Rb2Na2ThO4 (C2/m), Ba substituting for Na, 1 in 6 by HSE06 -> calculated width of the largest electronic gap close to E_F 2.560 eV, calculated HOMO-LUMO energy gap ΔE_HL 0.000 eV
magnesium cyanamide (MgCN₂) (R3̄m), arsenic substituting for carbon, sublattice concentration 1/8 by LDA -> net magnetic moment of the simulation cell (spin only) 0.999 Bohr magnetons, largest local magnetic moment (spin contribution) 0.336 Bohr magnetons
scandium vanadate (ScVO₄) (C2/c), bismuth substituting for vanadium, sublattice concentration 1/4 by PBEsol (remark: doubtful: two programs disagree under PBEsol) -> energy of substitution 6.19 eV
Mg₅La₆Ag (Cmmm) by r²SCAN+SOC -> calculated band gap 0.00 eV
Pb₇S₂Se₂Te₃ (P1̄), neutral vacancy on the lead sublattice (next to 2 Se and 4 Te), simulation box of 28 atoms by r2SCAN -> mean outward NN displacement Δr around the defect 0.026 Å, maximum host-atom displacement 0.238 Å
monoclinic ferric arsenate(001) surface, 11.0 Å thick by r2SCAN (remark: not the ground state) -> specific surface energy 1.42 J/m^2
AgBS₂ (C2/c) by r2SCAN -> calculated lowest direct band-gap energy E_dir 2.222 eV
zircon gadolinium vanadate, chlorine substituting for oxygen, sublattice concentration 1/24 by B3LYP -> calculated HOMO-LUMO energy gap ΔE_HL 2.797 eV, net magnetic moment of the simulation cell (spin only) 43 Bohr magnetons, largest local magnetic moment (spin contribution) 6.944 Bohr magnetons
BiSbSeTe2, sheet by HSE06 -> ionization potential 5.45 eV
Mn3Sn (P63/mmc), (0001) surface, 8.5 Å film by LDA -> density of states within about 0.2 eV of the Fermi energy 1.589 states/eV per atom, DOS spin polarization near E_F 22.85 %, largest local magnetic moment (spin contribution) 2.332 Bohr magnetons
HfZr₂NbTe₈ (P1̄), neutral vacancy on the tellurium sublattice (site 2 of 4), simulation box of 24 atoms by rVV10 -> density of states within about 0.4 eV of the Fermi energy 0.489 states/eV per atom
Ce₂U₂B₃C₅ (Pmm2) by SevenNet-0 (machine-learned potential) (remark: doubtful: the cell and its end members may not have kept one structure) -> formation energy referenced to the Pmm2 phases of U₄B₃C₅ and Ce₄B₃C₅ 20.43 meV/atom
SrLaRu2Ge2 (P4mm), neutral Sr vacancy, 24-atom cell, from the pure elements by r²SCAN+SOC (remark: doubtful: it includes the strain energy of another functional's geometry) -> defect formation enthalpy ΔH_f 2.02 eV
Sc₂CoSiGe(010) surface (C2/m), 7.8 Å thick by r2SCAN -> density of states within about 0.2 eV of the Fermi energy 0.843 states/eV per atom
ordered MgHf₀.₂₅Zr₀.₇₅RhGa (P4̄3m) by HSE06 -> calculated band gap 0.00 eV
Y₂CoPdC (P4/mmm), zinc substituting for palladium, sublattice concentration 1/6 by TASK -> density of states within about 0.4 eV of the Fermi energy 0.404 states/eV per atom